DFT results

1. monoclinic ZrO2 (P21/c), Pd on Zr's site, charge -1, spin 1/2, about C1 symmetry, nucleus: Zr with 7 O at 2.00 to 2.32 Å, 3.94 Å from the atom with the most spin: r2SCAN on HSE06 geometries (remark: not checked against measurements) ⁹¹Zr quadrupole coupling constant C_Q -31.1 MHz